Simulation summary

Calculations on Cl3 Cu4 I1 in P-43m, cubic with WC yield a harmonic mean of the directional hole effective masses of 0.577 m_e.
Calculations on In4Al3GaS4Se4 in Pm with PBE+rVV10L yield a harmonic mean of the directional hole effective masses of 0.318 m_e.
Calculations on Cd4S3Te in Pmm2 with PBE (remark: doubtful) yield a harmonic mean of the directional hole effective masses of 0.516 m_e.
With LDA, we obtain for As3 Ga4 In2 P3 in Cm, monoclinic a harmonic mean of the directional hole effective masses of 0.104 m_e.